First-principles data

Compound & System & Theory & Remark & Thermochemical threshold energy at 0 K [eV] \\
\hline
the gas-phase dissociative electron attachment e⁻ + BMeEt → BEt + CH3⁻ & - & B2GP-PLYP-D3(BJ)//ωB97X-D3(BJ) & not checked against measurements & 3.33 \\
the gas-phase dissociative electron attachment e⁻ + IrI(CO) → IrI⁻ + CO & - & PBE0-D3(BJ)//ωB97X-D3(BJ) & not checked against measurements; a ground state's spin is unsure & 0.73 \\
gas-phase DEA channel RhCl(OH) + e⁻ → RhCl⁻ + OH & - & CCSD(T)//ωB97X-D3(BJ) & not checked against measurements & 1.50 \\
gas-phase ion-pair formation e⁻ + SiHMe3 → SiMe3⁺ + H⁻ + e⁻ & - & PBE0-D3(BJ)//ωB97X-D3(BJ) & not checked against measurements & 9.45 \\
the gas-phase ion-pair formation e⁻ + InCl2(Me-amd) → InCl2⁻ + Me-amd⁺ (rearranged) + e⁻ & Me-amd: N,N'-dimethylacetamidinato & PBE0-D3(BJ)//ωB97X-D3(BJ) & not checked against measurements & 8.34 \\
the gas-phase ion-pair formation e⁻ + SeCl(OMe) → SeCl⁻ + OCH3⁺ (rearranged) + e⁻ & - & ωB97M-V//ωB97X-D3(BJ) & not checked against measurements & 7.03 \\
the gas-phase ion-pair formation e⁻ + SeO2Br2 → SeO2Br⁺ (rearranged) + Br⁻ + e⁻ & - & PBE0-D3(BJ)//ωB97X-D3(BJ) & not checked against measurements & 7.45 \\
gas-phase dissociative ionization e⁻ + GaMe3(CO) → GaMe2(CO) + CH3⁺ + 2 e⁻ & - & B2GP-PLYP-D3(BJ)//ωB97X-D3(BJ) & not checked against measurements & 12.73 \\
the gas-phase dissociative electron attachment e⁻ + InMe2(SH) → InMe2 + SH⁻ & - & r2SCAN-D4//ωB97X-D3(BJ) & not checked against measurements & 1.10 \\
reaction SbClBr(g) + e⁻ → SbBr⁺(g) + Cl(g) + 2e⁻ & - & ωB97M-V//ωB97X-D3(BJ) & not checked against measurements & 11.41 \\
gas-phase dissociative electron attachment e⁻ + WF5(NEt2) → WF4(NEt2) + F⁻ & - & B2GP-PLYP-D3(BJ)//ωB97X-D3(BJ) & not checked against measurements & 1.17 \\
gas-phase dissociative electron attachment e⁻ + Ta(NtBu)Br → Ta(NtBu) + Br⁻ & - & ωB97M-V//ωB97X-D3(BJ) & not checked against measurements; a ground state's spin is unsure; spin-contaminated & 0.56 \\
gas-phase dissociative electron attachment e⁻ + TaCl3(NMe2) → TaCl3⁻ + NMe2 & - & B2GP-PLYP-D3(BJ)//ωB97X-D3(BJ) & not checked against measurements; a ground state's spin is unsure & 2.71 \\
electron-impact polar dissociation of SnI gas to I⁻ + Sn⁺ & - & CCSD(T)//ωB97X-D3(BJ) & not checked against measurements & 6.86 \\
the gas-phase dissociative ionization e⁻ + Si(SiMe3)F2 → Si(SiMe3)F⁺ + F + 2 e⁻ & - & PBE0-D3(BJ)//ωB97X-D3(BJ) & not checked against measurements & 12.77 \\
RuI(CO)3 + I⁻ channel of DEA to gaseous RuI2(CO)3 & - & B2GP-PLYP-D3(BJ)//ωB97X-D3(BJ) & not checked against measurements & -0.74 \\
reaction Si(SiH3)F(g) + e⁻ → Si(SiH3)⁺(g) + F(g) + 2e⁻ & - & CCSD(T)//ωB97X-D3(BJ) & not checked against measurements & 13.61 \\
gas-phase dissociative electron attachment e⁻ + HfEt(NMe2)3 → Hf(NMe2)3 + C2H5⁻ & - & r2SCAN-D4//ωB97X-D3(BJ) & not checked against measurements & 3.38 \\
reaction SnClBr(g) + e⁻ → SnCl⁺(g) + Br(g) + 2e⁻ & - & ωB97M-V//ωB97X-D3(BJ) & not checked against measurements & 10.43 \\
the gas-phase ion-pair formation e⁻ + SiH2(NHMe2) → SiH2⁻ + HNMe2⁺ + e⁻ & - & CCSD(T)//ωB97X-D3(BJ) & not checked against measurements & 8.64 \\
gas-phase dissociative ionization e⁻ + ZnMe(OAc) → ZnMe + OAc⁺ (rearranged) + 2 e⁻ & - & ωB97M-V//ωB97X-D3(BJ) & not checked against measurements & 12.22 \\
gas-phase dissociative ionization e⁻ + ZrCp(NMe2)2 → ZrCp(NMe2) + NMe2⁺ + 2 e⁻ & - & r2SCAN-D4//ωB97X-D3(BJ) & not checked against measurements; a ground state's spin is unsure; the ion is taken intact, though it has a lower isomer & 12.22 \\
gas-phase dissociative electron attachment e⁻ + AsHMe → AsH⁻ + CH3 & - & r2SCAN-D4//ωB97X-D3(BJ) & not checked against measurements & 1.32 \\
gas-phase dissociative ionization e⁻ + GeMe3(SiCl3) → GeMe3⁺ + SiCl3 + 2 e⁻ & - & PBE0-D3(BJ)//ωB97X-D3(BJ) & not checked against measurements & 9.54 \\
gas-phase ion-pair formation e⁻ + SiH3(OtBu) → SiH2(OtBu)⁺ + H⁻ + e⁻ & - & B2GP-PLYP-D3(BJ)//ωB97X-D3(BJ) & not checked against measurements & 9.89 \\
the gas-phase ion-pair formation e⁻ + HfCl(OEt) → Hf(OEt)⁺ + Cl⁻ + e⁻ & - & B2GP-PLYP-D3(BJ)//ωB97X-D3(BJ) & not checked against measurements; the spin-orbit correction may lower a closed shell slightly too much & 7.72 \\
the gas-phase dissociative electron attachment e⁻ + NbF5 → NbF4⁻ + F & - & CCSD(T)//ωB97X-D3(BJ) & not checked against measurements & 3.60 \\
gas-phase dissociative ionization e⁻ + Zr(NMe2)4 → Zr(NMe2)3 + NMe2⁺ + 2 e⁻ & - & ωB97M-V//ωB97X-D3(BJ) & not checked against measurements; a ground state's spin is unsure; the ion is taken intact, though it has a lower isomer & 12.61 \\
gas-phase ion-pair formation e⁻ + 1-C4F8 → CF3CF2CFCF⁺ (rearranged) + F⁻ + e⁻ & parent molecule: octafluoro-1-butene & r2SCAN-D4//ωB97X-D3(BJ) & not checked against measurements & 9.38 \\
the gas-phase dissociative electron attachment e⁻ + Hdmap → dmap + H⁻ & parent molecule: 1-dimethylamino-2-propanol, dmap: 1-dimethylamino-2-propoxyl radical & PBE0-D3(BJ)//ωB97X-D3(BJ) & not checked against measurements & 3.62 \\
the gas-phase dissociative electron attachment e⁻ + AlMe2(vinyl) → AlMe2⁻ + C2H3 & - & ωB97M-V//ωB97X-D3(BJ) & not checked against measurements & 3.09 \\
the gas-phase dissociative electron attachment e⁻ + SiCl(OH)2 → SiCl(OH)⁻ + OH & - & CCSD(T)//ωB97X-D3(BJ) & not checked against measurements & 3.02 \\